{"formula": "SbBr4Cl", "sg": "Cmcm, no. 63", "xc": "r2SCAN+D4", "enthalpy of formation [eV atom⁻¹]": -0.50}
{"formula": "K3Ag2O4", "sg": "C2/m", "xc": "HSE", "enthalpy of formation [eV atom⁻¹]": -0.68}